The (011) surface of Sr2Cu5Al5 (space group Amm2) was studied in DFT (r2SCAN), where its surface energy equals 1.05 J/m².
GaCl₂ (space group Pnna) was studied in a calculation of effective masses (r2SCAN on HSE06's structure, without spin-orbit coupling), where its distance from the electrons' edge to the other spin's equals 0.00 eV, its electrons' distance to the next band at their edge equals 0.15 eV, its holes' least distance to the next band, among the states near their edge equals 0.00 eV, its hole mass in the lightest direction equals 9.42 mₑ, its hole mass in the heaviest direction equals 16.98 mₑ and its distance from the holes' edge to the other spin's equals 0.00 eV.
The (133̄) surface of Cs₃LuI₆ (space group C2) was studied in r2SCAN+rVV10 (remark: perhaps lowered by a distortion), where its surface energy equals 0.17 J/m².
Within DFT (r2SCAN), LaGeBi (space group Cmcm) (wavelength: 633, thickness: 10) is found to have a least plasma energy over polarisations of 1.82 eV, a ratio of the second-greatest to the greatest of the three principal plasma energies of 0.87, a reflectance at 633 nm of 51 %, a plasmonic quality −ε1/ε2 at 633 nm of 0.00, a lightness L* of 75 and a redness a* of 3.